Within DFT-r2SCAN, SnPb3STeSe2 [Pmm2] (ε = +2% along [100], all other strain components zero) is found to have an average nearest-neighbor distance ⟨dNN⟩ of 2.921 angstrom, a smallest first-neighbour distance of selenium of 2.987 angstrom and a longest Se bond length in the first coordination shell of 3.342 angstrom.
Mg2TiSnO6 [R3] was studied in r2SCAN+D3(BJ), where its εs equals 14.
PbVO2H [P4/mmm] was studied in BLYP (remark: not the ground state; without LO-TO splitting), where its highest Γ-point phonon frequency equals 937 cm⁻¹.
CdHgZnS3 [Pmm2] was studied in DFT-r2SCAN, where its orientationally averaged effective hole mass (harmonic average) equals 0.303 m_0.
Nb3Pd [Pm-3n] was studied in DFT-PBEsol (remark: without LO-TO splitting), where its highest Γ-point phonon frequency equals 241 cm⁻¹.
ordered Ga0.375Al0.625Sb [R3m] was studied in DFT-HSE06, where its calculated Eg (direct) equals 1.125 eV.
B2AsP [R3m] (2 + 2 superlattice) was studied in PET-OMat-S (machine-learned potential), where its average lattice thermal conductivity at 300 K equals 256.7 W/m-K, its in-plane (⊥ c) lattice thermal conductivity at 300 K equals 325.9 W/m-K, its c-axis κ_lat at 300 K equals 118.5 W/m-K and its Tr(κL)/3 at 300 K with zero isotopic mass variance equals 273.9 W/m-K.
Within PBEsol+DMFT, ZrTiSi2 [Amm2] is found to have a calculated energy band gap of 0.0 eV.